CdHgBr2I2 [P-4m2] | PBE+D3(BJ) | lowest optical phonon frequency at Γ (imaginary shown as negative) 10.54 cm-1
B2CS [P3m1] | rev-vdW-DF2 | lowest optical phonon frequency at Γ (imaginary shown as negative) 212.6 cm-1
LuScAl2O6 [P21/c] | DFT-PBE | lowest optical phonon frequency at Γ (imaginary shown as negative) -105.4 cm-1
Li2HfO3 [C2/m], +1% (001) biaxial strain | DFT (LDA) | lowest optical phonon frequency at Γ (imaginary shown as negative) 219.1 cm-1 | relative permittivity εr (electronic contribution, averaged over directions) 3.791 | zero-frequency electronic refractive index (directional average) 1.947
CuPdSn [I4/mmm] | DFT-PBEsol | lowest optical phonon frequency at Γ (imaginary shown as negative) 82.19 cm-1
TaNbW2 [F-43m] | PET-OMAD-S (machine-learned potential) | lowest optical phonon frequency at Γ (imaginary shown as negative) 145.5 cm-1
LuGa2AlO6 [Cm] | SevenNet-l3i5 (machine-learned potential) | lowest optical phonon frequency at Γ (imaginary shown as negative) 76.29 cm-1
AgMo3 [Cmmm] | DFT-PBE | lowest optical phonon frequency at Γ (imaginary shown as negative) 23.04 cm-1
In3GaSe3S [P3m1], at 2 gigapascals | PET-OMat-S+D3(BJ) (machine-learned potential) | lowest optical phonon frequency at Γ (imaginary shown as negative) 26.89 cm-1
Al2AsSb [R3m], -1.5% uniaxial strain along [0001] | DFT-PBEsol | lowest optical phonon frequency at Γ (imaginary shown as negative) 54.04 cm-1
TiAl [P-6m2], -1% (0001) biaxial strain | DFT-PBE | lowest optical phonon frequency at Γ (imaginary shown as negative) 177.4 cm-1
AlNbO4 [Pbcn], +1.2% (001) biaxial strain | DFT-r2SCAN | lowest optical phonon frequency at Γ (imaginary shown as negative) 87.37 cm-1 | relative permittivity εr (electronic contribution, averaged over directions) 5.029 | zero-frequency electronic refractive index (directional average) 2.242
GaInNSb [P4/mmm] | DFT-PBEsol | lowest optical phonon frequency at Γ (imaginary shown as negative) -343.2 cm-1
CdHgZnTe3 [P3m1], -2.4% (0001) biaxial strain | PET-MAD-S 1.6 (machine-learned potential) | lowest optical phonon frequency at Γ (imaginary shown as negative) 23.31 cm-1
Mg5Zn2O7 [C2/m] | DFT-PBEsol | lowest optical phonon frequency at Γ (imaginary shown as negative) 159.2 cm-1 | relative permittivity εr (electronic contribution, averaged over directions) 3.776 | zero-frequency electronic refractive index (directional average) 1.943
Cd6As3Bi [R-3m] | MACE-MPA-0 (machine-learned potential) | lowest optical phonon frequency at Γ (imaginary shown as negative) -53.14 cm-1
Sr2PbSnO6 [C2/m] | SevenNet-0+D3(BJ) (machine-learned potential) | lowest optical phonon frequency at Γ (imaginary shown as negative) 56.62 cm-1
Si-II | DFT-PBEsol | lowest optical phonon frequency at Γ (imaginary shown as negative) 128.4 cm-1
LaIrP [I41md], -0.75% (110) biaxial strain | DFT-PBEsol | lowest optical phonon frequency at Γ (imaginary shown as negative) 81.63 cm-1
HfTiO4 [Pmc21], +1.5% (100) biaxial strain | DFT-r2SCAN | lowest optical phonon frequency at Γ (imaginary shown as negative) 37.75 cm-1 | relative permittivity εr (electronic contribution, averaged over directions) 3.428 | zero-frequency electronic refractive index (directional average) 1.851; vs observed: HfTiO4 (orthorhombic, Pbcn): refractive index 2.08 (film, at 550 nm, as deposited, XPS Hf:Ti 0.48:0.52)
CdTaO3 [Pm-3m] | DFT-PBE | lowest optical phonon frequency at Γ (imaginary shown as negative) 56.07 cm-1
SrCaSn2O6 [I-42m] | DFT (LDA) | lowest optical phonon frequency at Γ (imaginary shown as negative) -145.8 cm-1
RuNiCoAl2 [I4mm] | MACE-MPA-0 (machine-learned potential) | lowest optical phonon frequency at Γ (imaginary shown as negative) 140.9 cm-1
NbTiIr4 [F-43m] | PET-MAD-S 1.6 (machine-learned potential) | lowest optical phonon frequency at Γ (imaginary shown as negative) -116.0 cm-1
SiGe9 [Imm2] | DFT-PBE | lowest optical phonon frequency at Γ (imaginary shown as negative) 65.67 cm-1
Ruddlesden-Popper Ba2SnO4 [I4/mmm], -2.4% biaxial strain in the (001) plane | DFT-PBE | lowest optical phonon frequency at Γ (imaginary shown as negative) 91.05 cm-1
wurtzite BN | DFT-PBE | lowest optical phonon frequency at Γ (imaginary shown as negative) 472.2 cm-1 | relative permittivity εr (electronic contribution, averaged over directions) 4.614; vs observed: BN (zincblende, F-43m): electronic permittivity 4.46 (300 K)
Sc2Al3BN6 [P3m1] | MACE-MPA-0 (machine-learned potential) | lowest optical phonon frequency at Γ (imaginary shown as negative) -57.86 cm-1
rutile (TiO2), +1.5% (001) biaxial strain | DFT-PBEsol (remark: doubtful) | lowest optical phonon frequency at Γ (imaginary shown as negative) -58.12 cm-1
hexagonal H2CdO2 | PBE+D3(BJ) | lowest optical phonon frequency at Γ (imaginary shown as negative) 231.9 cm-1 | relative permittivity εr (electronic contribution, averaged over directions) 3.532 | zero-frequency electronic refractive index (directional average) 1.879 | optical anisotropy Δn (ne − no) -0.207; vs observed: refractive index 1.802 (at 589 nm, in the basal plane)
In2AlPSb2 [Cm] | PET-OMAD-S (machine-learned potential) | lowest optical phonon frequency at Γ (imaginary shown as negative) 27.93 cm-1
Ge3C [Pmn21] | DFT-PBE | lowest optical phonon frequency at Γ (imaginary shown as negative) 64.26 cm-1